Simulation summary

compound, symmetry, case, method, remark, result
NbPtPd4, #65, "neutral Pt_Nb, 36-atom supercell", r2SCAN+D3(BJ)-ATM, "doubtful: the average over energy may be far from the value at the Fermi level itself, and can even change the other way", density of electronic states g(E) within roughly 0.4 eV on either side of the Fermi level 0.704 states/eV per atom
NbWTi2C4, #166, "neutral W_Nb, 32-atom supercell", mTASK, -, density of electronic states g(E) within roughly 0.4 eV on either side of the Fermi level 0.305 states/eV per atom
Cu4Zn2SiGeSe8, #38, -, DFT (r2SCAN), doubtful: the gap is so narrow that the bands may be inverted, reciprocal of the direction-averaged inverse hole effective mass 0.189 m₀
Ti2MoSi2, #127, "neutral Ti_Mo, 40-atom simulation cell, with respect to the elemental phases", DFT (r2SCAN), -, ΔEf -0.4 eV
Cu3Sn, -, "slab model of the (0001) surface, roughly 8 Å in thickness, outermost Sn sites occupied by In", AM05, -, density of electronic states g(E) within roughly 0.2 eV on either side of the Fermi level 0.428 states/eV per atom
NiSn, #191, "(10-11) surface plane, 8.3 Å slab", hybrid DFT (HSE06), doubtful: it includes the strain energy of another functional's geometry, E_surf 1.3 J/m2
ScMnRuSi2, #119, -, MS1, -, magnetic moment per atom 0.6 μB per atom
BaMgSi, Pnma, "(010) surface, 9.5 Å film", DFT (r2SCAN), -, E_surf 0.8 J/m2
MoPt3Ni3, #176, "(0001) surface plane, 10.7 Å slab", DFT (PBEsol), -, density of electronic states g(E) within roughly 0.2 eV on either side of the Fermi level 0.967 states/eV per atom
MoMn2Al, Fm-3m, "(110) surface, 4.1 Å film", PBEsol+SOC, doubtful, magnetic moment per atom 1.3 μB per atom
PdCoNiAuIn6, #6, -, DFT (PBEsol), -, formation enthalpy -0.2 eV per atom
Ru2Al3, #139, "As_Al (next to 9 Al and 5 Ru), 1 out of 27", HISS, -, density of electronic states g(E) within roughly 0.4 eV on either side of the Fermi level 0.177 states/eV per atom